With PET-OMat-S (machine-learned potential), we obtain for ZnNiGe (space group Imma) an incompressibility of 100 GPa. With DFT (PBEsol), we obtain for Mn3Ta2Si (space group R-3m) an incompressibility of 253 GPa. Calculations on AcKPH (space group P4/nmm) with DFT (PBEsol) yield an incompressibility of 47 GPa. With MACE-MPA-0 (machine-learned potential), we obtain for CdBeSSe (space group P3m1) an incompressibility of 58 GPa.